| Formula | Space group | System | Functional | Remark | Result | lab value |
|---|---|---|---|---|---|---|
| CaNbNO2 | P4mm | - | r2SCAN meta-GGA | doubtful: two programs disagree under PBEsol | average linear CTE at 300 K 4.934 10⁻⁶/K | - |
| Ti3Rh3Ni2B | P-62m | - | MACE-MPA-0 (machine-learned potential) | - | modulus of rigidity (Hill average) 72.79 GPa; Young's modulus E in the Hill approximation 194.6 GPa; stiffness matrix element C11 310.4 GPa; stiffness matrix element C12 161.8 GPa; stiffness matrix element C13 136.2 GPa; stiffness matrix element C33 299.4 GPa | - |
| SbAlNP | P2221 | lattice fixed to that of GaAlNP | HSE06 hybrid DFT | - | D(E) averaged from about 0.2 eV below to about 0.2 eV above E_F 0.109 states/eV per atom | - |
| Ag2Cu2TiTe4 | I-42m | +1.5% biaxial strain in (001), no Poisson relaxation | mBEEF | - | theoretical minimum direct energy gap 1.236 eV | - |
| ScTiRh | P4/nmm | - | PET-OMAD-S (machine-learned potential) | - | stiffness matrix element C44 51.23 GPa; ν (Hill average) 0.302; longitudinal wave speed c_L in a polycrystal 5.109 km/s; transverse acoustic velocity v_T in polycrystalline form 2.723 km/s; Debye characteristic temperature from elastic data 352.1 K | - |
| CdZn3S3Te | Cm | +3% [100] uniaxial strain, lateral dimensions fixed | r2SCAN meta-GGA | - | strain energy per atom 6.454 meV per atom; uniaxial stress (+ tensile, − compressive) 2.934 GPa | - |
| RbLi2BN2 | I4/mmm | - | DFT (PBEsol) | - | Debye characteristic temperature from elastic data 449.1 K | - |
| GaIn4P2As3 | Imm2 | under biaxial strain of +3% in the (001) plane | r2SCAN meta-GGA | without LO-TO splitting | highest phonon wavenumber at q = 0 (without LO–TO splitting) 311 cm⁻¹ | - |
| Zr2CN | Pmma | - | HSE06 hybrid DFT | - | theoretical E_g 0.00 eV | - |
| LiCuIn2Te3Se | Cm | - | DFT (PBEsol) | - | average volume per atom 29.2 Å^3/atom | - |
| LaMn2AlGaSi | P4mm | - | r2SCAN meta-GGA | doubtful: it relaxed to a cell whose proportions differ from the given one's by over 8%; without LO-TO splitting | highest phonon wavenumber at q = 0 (without LO–TO splitting) 511 cm⁻¹ | - |
| wurtz-kesterite Cu2ZnSiS4 | - | +2.4% biaxial strain in (100), no Poisson relaxation | SevenNet-l3i5 (machine-learned potential) | - | strain energy per atom 10.47 meV per atom; mean biaxial stress (tension positive) 3.612 GPa | - |
| GaAl3PNAs2 | Cm | - | HSE12 | - | average volume per atom 18.4 Å^3/atom | - |
| Cu2CdSiS4 | Pmn21 | pressure: 10 GPa | r2SCAN meta-GGA | - | distance from Cd to its farthest first-shell neighbor 2.477 Å; ΔV/V -9.393 % | - |
| In2S3 | C2/m | under biaxial strain of +2% in the (001) plane | DFT-LDA | - | theoretical E_g 0.76 eV | unstrained In2S3 (I41/amd): band gap 1.96 eV |
| Cd4ZnSeTe4 | I-4m2 | - | PET-MAD-S 1.6 (machine-learned potential) | - | average volume per atom 32.5 Å^3/atom | - |